DFT results

r²SCAN predicts that an O atom (bonded to 3 In; 3.15 Å from the defect) at an O vacancy (charge 0; the missing O was bonded to 2 In and 1 Ga; nearest metals Ga at 1.1 Å, In at 2.0 Å, In at 3.0 Å, Zn at 3.2 Å and In at 3.6 Å) in a-InGaZnO$_{4}$ obtained at a quenching rate of 270 K ps⁻¹ (remark: such values missed their lab check; a learned potential made the glass; includes a lasting rearrangement of the glass) has a quadrupole coupling C_Q of ¹⁷O of 5.87 MHz and a field-gradient asymmetry η of 0.63.